Simulation summary

Task: estimate the HSE06 hybrid DFT result for luzonite Ga3AlAs4.
Answer: calculated min. direct gap 1.66 eV and calculated band gap including spin-orbit coupling 1.55 eV
As measured, Ga0.75Al0.25As (alloy, F-43m) has a band gap of 1.81 eV (film, 300 K, direct, reflectivity).

Task: estimate the RPBE result for the (130) face of Ti3GaN in Cmcm.
Answer: ΔE_H (RPBE) -1.035 eV